First-principles data

Formula	System	Method	Surface energy [J/m2]
rock-salt neptunium monosulfide (001)	d_slab = 5.4 Å	PBEsol+D4	1.5